Computed values

With PBE+D3(BJ), we obtain for hexagonal SbVAs2F2 (P-6m2) a theoretical density of 6.015 g/cm3, a mean distance to the closest neighbouring atom of 2.512 angstrom, a lattice parameter a of 2.999 angstrom, a unit-cell edge length c of 12.78 angstrom and an average distance from the V site to its 12 nearest neighbors of 2.800 angstrom.